Computed values

Compound & Symmetry & Case & Method & net unpaired spin on all aluminum atoms combined [electrons] & net unpaired spin on all gallium atoms combined [electrons] & net unpaired spin on all nitrogen atoms combined [electrons] & net unpaired spin on all zirconium atoms combined [electrons] \\
\hline
wurtzite AlN & P63mc & Ga on Al's site next to Zr on Al's site, charge 0, spin 1/2, about Cs symmetry & PBEsol on HSE06 geometries & 0.21 & 0.02 & 0.25 & 0.52 \\